Q: What does LDA give for Br1 N1 Nb1 (Pmn2_1) (+1.5% uniaxial strain along [100])?
A: The density of states N(E) averaged over approximately EF ± 0.2 eV is 0.468 states/eV per atom.

Task: estimate the PBE result for S1 Se2 Y2 (P-6m2) (on the lattice of La2SSe2).
Answer: mean nearest-neighbour distance 2.925 angstrom and average Y-site bond length (first coordination sphere) 2.990 angstrom

Q: What does PBE+D3(BJ) give for Al4 S1 Se3 (P3m1) (on the lattice of Ga4Se3S)?
A: The calculated band gap Eg is 1.0 eV.

Task: estimate the PBEsol result for Al2 Se3 (R3) (remark: without LO-TO splitting).
Answer: maximum zone-center phonon frequency (no LO-TO splitting) 455 cm^-1

Q: What does SevenNet-l3i5 (machine-learned potential) give for Ge1 Hf2 O8 Si1 (Imm2) (remark: without LO-TO splitting)?
A: The maximum zone-center phonon frequency (no LO-TO splitting) is 834 cm^-1.

Q: What does PET-OMat-S (machine-learned potential) give for Nb1 Se8 Ta1 (P422)?
A: The G_Hill is 33.39 GPa, the polycrystalline Young's modulus (Hill) is 82.13 GPa, the C11 is 101.5 GPa, the C12 is 27.67 GPa, the C13 is 17.20 GPa and the C33 is 130.1 GPa.

Q: What does PBE give for LaAlO3 (I4/mcm) (+2% uniaxial strain along [001], other dimensions held)?
A: The E_strain is 4.077 meV per atom and the longitudinal stress in uniaxial tension (+) or compression (−) is 5.827 GPa.

Task: estimate the SevenNet-0 (machine-learned potential) result for FeNi3Si2 (P-3m1).
Answer: C11 229.6 GPa, C12 192.7 GPa, C13 96.77 GPa, C33 311.6 GPa and C44 31.55 GPa